Calculated properties

According to transition-state theory on optB88-vdW//r2SCAN+rVV10, the reaction Ru(EtCp)2 → C14H17Ru* + H* (by C-H scission; Ru(EtCp)2 = bis(ethylcyclopentadienyl)ruthenium) at a full inhibitor layer of butylamine (bound by BuNH2 → C4H10N* + ½ H2; 2.5 per nm²), less one molecule per cell, on bare Ru(0001) slab (lateral cell area 1.57 nm², under 10 Pa of gas) (remark: not checked against measurements; a higher saddle may lie on the way; an unconfirmed saddle; the inhibitors move aside, over an unknown barrier; with estimated vibrations) has a log10 of the net rate per site in s⁻¹ at 150 °C, ignoring competing reactions of 4.2, a log10 of the net rate per site in s⁻¹ at 250 °C, ignoring competing reactions of 4.1 and a log10 of the net rate per site in s⁻¹ at 350 °C, ignoring competing reactions of 4.1.